Q: What does HSE06@PBE give for a 2D sheet of Al2 Se1 Te1?
A: The calculated widest band gap in the vicinity of the Fermi level is 2.443 eV and the calculated energy separation between the highest filled and lowest empty states is 2.443 eV.

Q: What does PBE0@PBE give for a neutral missing Nb atom (VNb) in orthorhombic perovskite RbNbO3 (30-atom simulation cell) (remark: doubtful)?
A: The calculated widest band gap in the vicinity of the Fermi level is 3.754 eV.

Q: What does LAK give for a neutral Si antisite on the Sn site (SiSn) (site 2 of 2) in Ge5 Si5 Sn2 in P1, No. 1 (36-atom simulation cell)?
A: The calculated widest band gap in the vicinity of the Fermi level is 0.632 eV and the calculated energy separation between the highest filled and lowest empty states is 0.632 eV.

Task: estimate the HSE result for Sn substituting for V in α-V2O5 in Pmmn (25% Sn).
Answer: calculated widest band gap in the vicinity of the Fermi level 1.796 eV, calculated energy separation between the highest filled and lowest empty states 0.000 eV, total spin magnetic moment of the cell 1 Bohr magnetons and maximum local spin moment 0.695 Bohr magnetons
In the lab, undoped V2O5 (Pmmn) shows a band gap of 2.1 eV.